intermetallic Pb₇Sn₃ (C2/m, no. 12) by PBEsol → density of states within about 0.2 eV of the Fermi energy 0.497 states/eV per atom
magnesium palladium arsenide Mg₂Pd₃As (R3̄m, no. 166) by PBEsol → density of states within about 0.2 eV of the Fermi energy 0.506 states/eV per atom, polycrystalline shear modulus in the Voigt-Reuss-Hill approximation 44.68 GPa, E_Hill 119.7 GPa, elastic tensor component C11 182.2 GPa, elastic tensor component C12 90.77 GPa, elastic tensor component C13 87.25 GPa